First-principles data

compound	case	method	remark	Bader atomic charge of the reacting hafnium atom in the transition-state structure [e]	Bader atomic charge of the reacting fluorine atom in the transition-state structure [e]	Bader atomic charge of the reacting phosphorus atom in the transition-state structure [e]	Bader atomic charge of the reacting chlorine atom in the transition-state structure [e]
HfO2(-111) (monoclinic, fluorinated surface, 18.3 F/nm²)	ligand transfer F* + PCl3 → Cl* + PFCl2, which hands Cl to a top Hf atom (originally bonded to 5 F and 3 O), 1.31 nm² cell	r²SCAN+rVV10	the starting site has a lower form; the surface is metastable, as it has a lower form	2.81	-0.71	1.62	-0.53